crystal	symmetry	functional	mean on-site interatomic force constant (IFC) for Dy [N/m]	mean on-site interatomic force constant (IFC) for Cu [N/m]	mean on-site interatomic force constant (IFC) for Al [N/m]
tetragonal DyCu4Al8	I4/mmm, no. 139	r²SCAN	131	98	119